Simulation summary

Formula, System, Method, Remark, Quadrupole interaction constant C_Q of the ⁷¹Ga nucleus [MHz]
InGaZnO₄ in a low-density amorphous state at 5.53 g/cm³, "Ga atom (bonded to 4 O; 3.94 Å from the defect) at interstitial H (charge -1; as a hydroxyl; nearest metals Zn at 2.6 Å, In at 2.8 Å, Ga at 2.9 Å, Ga at 2.9 Å and In at 3.1 Å)", HSE06 on r²SCAN geometries, "such values missed their lab check; a learned potential made the glass; it may ionize in a larger cell; metals trap two of the electrons, and in HSE06 such forms are almost never as stable as charge +1", -11.1